DFT results

H/GaN(0001), with the reaction site excluded from the H coverage, reaction GaCH3(g) + NH2* → NH(GaH(CH3))* (insertion in a surface bond) at a surface Ga atom, 75% H coverage of the top-layer atoms, H bonded to a neighbouring Ga, lateral cell area 1.05 nm² by r2SCAN+rVV10 (remark: not checked against measurements; the surface rearranged as it relaxed) -> E_ads before reaction (negative = bound) -3.10 eV, reaction energy relative to the separated reactants -2.24 eV